Calculated properties

[r²SCAN+rVV10] Hf-site co-substituted SrHfO3 perovskite (1 In + 1 Nb, 8-f.u. cell), lowest arrangement found, stress-free, space group P-1, pseudocubic axes a ≤ b ≤ c (remark: this method missed its lab check): soft-mode frequency along the a axis = 134 cm⁻¹, frequency of the soft mode polarized along b = 139 cm⁻¹, soft-mode wavenumber along c = 139 cm⁻¹, relative weight of the soft mode in the phonon part of the permittivity (E ∥ a) = 0.16, fractional soft-mode contribution to ε_ion along b = 0.09, soft-mode share of the c-axis lattice permittivity = 0.11
[LDA] perovskite-type KTaO3 in which niobium replaces 2 of the tantalum atoms in 8 formula units, one quasi-random cell, stress-free, space group P4mm, pseudocubic axes a ≤ b ≤ c (remark: the same calculation in r2SCAN+rVV10 missed its lab check; functionals disagree on how polar it is; the cell is polar, so this may be a frozen ferroelectric's response; the soft mode is very sensitive to the pseudopotentials): soft-mode frequency along the a axis = 39 cm⁻¹, frequency of the soft mode polarized along b = 39 cm⁻¹, soft-mode wavenumber along c = 84 cm⁻¹, relative weight of the soft mode in the phonon part of the permittivity (E ∥ a) = 0.79, fractional soft-mode contribution to ε_ion along b = 0.79, soft-mode share of the c-axis lattice permittivity = 0.28
[GGA-PBEsol] perovskite-type CaTiO3 in which sodium replaces 4 of the calcium atoms and tantalum replaces 4 of the titanium atoms in 8 formula units, one quasi-random cell, stress-free, space group P1, pseudocubic axes a ≤ b ≤ c (remark: the same calculation in r2SCAN+rVV10 missed its lab check; the perovskite cell's tilts and polarity may come from its cation order; the cell is polar, so this may be a frozen ferroelectric's response): soft-mode frequency along the a axis = 76 cm⁻¹, frequency of the soft mode polarized along b = 56 cm⁻¹, soft-mode wavenumber along c = 94 cm⁻¹, relative weight of the soft mode in the phonon part of the permittivity (E ∥ a) = 0.24, fractional soft-mode contribution to ε_ion along b = 0.34, soft-mode share of the c-axis lattice permittivity = 0.23
[LDA] anatase TiO2 supercell of 16 formula units with 1 Ti replaced by Sc and 1 Li added interstitially, lowest arrangement found, stress-free, space group Pmm2, the ideal anatase cell's axes a ≤ b (remark: the same calculation in r2SCAN+rVV10 missed its lab check; the cell is polar, so this may be a frozen ferroelectric's response): soft-mode frequency along the a axis = 247 cm⁻¹, frequency of the soft mode polarized along b = 158 cm⁻¹, soft-mode wavenumber along c = 341 cm⁻¹, relative weight of the soft mode in the phonon part of the permittivity (E ∥ a) = 0.39, fractional soft-mode contribution to ε_ion along b = 0.14, soft-mode share of the c-axis lattice permittivity = 0.52
[LDA] Ruddlesden-Popper Sr5Zr4O13, stress-free, space group Cmc21, the ideal Ruddlesden-Popper cell's axes a ≤ b (remark: the same calculation in r2SCAN+rVV10 missed its lab check): soft-mode frequency along the a axis = 149 cm⁻¹, frequency of the soft mode polarized along b = 149 cm⁻¹, soft-mode wavenumber along c = 152 cm⁻¹, relative weight of the soft mode in the phonon part of the permittivity (E ∥ a) = 0.14, fractional soft-mode contribution to ε_ion along b = 0.14, soft-mode share of the c-axis lattice permittivity = 0.14
[GGA-PBEsol] perovskite-type SrZrO3 in which hafnium replaces 6 of the zirconium atoms in 8 formula units, one quasi-random cell, stress-free, space group P21/m, pseudocubic axes a ≤ b ≤ c (remark: the same calculation in r2SCAN+rVV10 missed its lab check): soft-mode frequency along the a axis = 130 cm⁻¹, frequency of the soft mode polarized along b = 134 cm⁻¹, soft-mode wavenumber along c = 134 cm⁻¹, relative weight of the soft mode in the phonon part of the permittivity (E ∥ a) = 0.17, fractional soft-mode contribution to ε_ion along b = 0.11, soft-mode share of the c-axis lattice permittivity = 0.11
[r²SCAN+rVV10] perovskite-type PbTiO3 in which zirconium replaces 6 of the titanium atoms in 8 formula units, one quasi-random cell, stress-free, space group Cc, pseudocubic axes a ≤ b ≤ c (remark: this method missed its lab check; the cell is polar, so this may be a frozen ferroelectric's response): soft-mode frequency along the a axis = 69 cm⁻¹, frequency of the soft mode polarized along b = 69 cm⁻¹, soft-mode wavenumber along c = 90 cm⁻¹, relative weight of the soft mode in the phonon part of the permittivity (E ∥ a) = 0.24, fractional soft-mode contribution to ε_ion along b = 0.24, soft-mode share of the c-axis lattice permittivity = 0.11
[r²SCAN+rVV10] Mg-substituted BaZrO3 perovskite (1 Mg replacing Zr, 1 O vacancy, 8-f.u. cell), lowest arrangement found, stress-free, space group P4mm, pseudocubic axes a ≤ b ≤ c (remark: this method missed its lab check; functionals disagree on whether it's polar; its symmetry isn't settled): soft-mode frequency along the a axis = 117 cm⁻¹, frequency of the soft mode polarized along b = 117 cm⁻¹, soft-mode wavenumber along c = 87 cm⁻¹, relative weight of the soft mode in the phonon part of the permittivity (E ∥ a) = 0.13, fractional soft-mode contribution to ε_ion along b = 0.13, soft-mode share of the c-axis lattice permittivity = 0.25